Computed values

[DFT-r2SCAN] monoclinic strontium palladium arsenide Sr3Pd2As2 in No. 12: formation energy per atom = -0.9 eV/atom
[DFT-PBE] hexagonal PtPb intermetallic in No. 191: magnetic moment per atom = 0.0 μB/atom
[VASP (PBEsol with hybrid band edges)] CuGaSe2 (dopant: P, doping density: 10^19.6/cm³, growth: 950 °C at anion share 1 and Cu share 1): log10 hole carrier concentration (cm-3) = 18.26, base-10 logarithm of the compensating charge per cubic centimeter = 20.56, solute supersaturation Δμ = -0.121 eV
[DFT-PBE] Cu with 0.13% In, 70 nm grains and Σ5(310) boundaries: Ea for metal self-diffusion in the solute-decorated GB = 1.08 eV, segregation energy ΔE_seg = -0.940 eV
[VASP (PBEsol) with Borisov's relation] Cu with 0.105% B, 120 nm grains and Σ5(310) boundaries: solute remaining in the grains = 0.011 at%, segregation energy ΔE_seg = -1.49 eV
[r2SCAN+rVV10] TlSbO2 in C2/c: formation energy per atom = -1.2 eV/atom
[DFT-r2SCAN] orthorhombic ordered Cu3Ga0.5Al0.5 in No. 25: average volume per atom = 12 Å³ per atom
[DFT-HSE06] monoclinic Ba2SiSe4 in No. 11: calculated Eg (direct) = 3.25 eV
[r2SCAN+rVV10] monoclinic Ba2Ca(O2)3 in No. 15: formation energy per atom = -2.2 eV/atom
[r2SCAN+rVV10] (11-1) triclinic BaSeS surface in No. 2: surface energy = 0.5 J m-2
[DFT-r2SCAN] LaRh6GaGe3 in Amm2: formation energy per atom = -0.8 eV/atom
[r2SCAN+rVV10] monoclinic lead magnesium iodide PbMgI4 in No. 10: calculated Eg (direct) = 3.37 eV
[DFT-HSE06] monoclinic actinium copper selenide AcCuSe2 in No. 14: calculated band gap = 1.8 eV
[DFT-r2SCAN] monoclinic cesium barium niobium oxide Cs2BaNb2O7 in No. 12: formation energy per atom = -2.8 eV/atom
[mBJ] rhombohedral strontium bismuth indium oxide Sr2BiInO6 in No. 148: calculated TB-mBJ bandgap = 1.92 eV
[r2SCAN, averaged at 300 K] rhombohedral Pb2Zn(BO3)2 in No. 148: ⟨mh*⟩ = 2.13 m0